First-principles data

At the DFT (r2SCAN) level, TiGe2C3 (P63mc) (on the lattice of TiSi2C3) shows a calculated minimum direct energy gap of 1.926 eV.

At the DFT (LDA) level, MoRh5 (No. 189) shows a volume per atom of 13.5 Å^3/atom.